Computed values

- LiAgS (Cmme): BLYP+D3(BJ) volume 17.9 Å3/atom
- VRu2Si (Fm-3m), at 2.5 GPa: SevenNet-0 (machine-learned potential) (remark: not the ground state) volume 13.0 Å3/atom
- Zr2N (R-3m): TPSS volume 16.3 Å3/atom
- SbBN2 (P-4m2): GGA-PBEsol volume 10.3 Å3/atom